Calculated properties

| compound | space group | system | method | remark | result |
|---|---|---|---|---|---|
| HfC | Fm-3m | dissolved Sn, rich limits set by the pure elements or spontaneous vacancies, ignoring other compounds | optB86b-vdW on r2SCAN geometries | the same calculation in r2SCAN missed its lab check | equilibrium activation energy of diffusion by C vacancies, from its most stable site (Hf-rich) 3.38 eV; equilibrium activation energy of diffusion by C vacancies, from its most stable site (C-rich) 7.46 eV |
| molybdenum monocarbide | P-6m2 | Zn dissolved, chemical-potential range limited by precipitation of the pure elements or by vacancies forming spontaneously, without other compounds as competing phases | RPBE on r2SCAN geometries | the same calculation in r2SCAN missed its lab check | equilibrium activation energy of diffusion by C vacancies, from its most stable site (Mo-rich) 4.25 eV; equilibrium activation energy of diffusion by C vacancies, from its most stable site (C-rich) 5.36 eV |